Simulation summary

potassium thallium chloride K2TlCl3 (P4/mmm, tetragonal) by r²SCAN+rVV10 → formation energy -1.9 eV atom⁻¹
ThSiTe (Cmmm, orthorhombic) by r²SCAN+rVV10 → formation energy -1.0 eV atom⁻¹
Be8P2Se5 (P42/nmc) by r²SCAN+rVV10 → formation energy -0.7 eV atom⁻¹
Y-Be-Al compound YBe2Al2 (Imma, orthorhombic) by r²SCAN → formation energy -0.2 eV atom⁻¹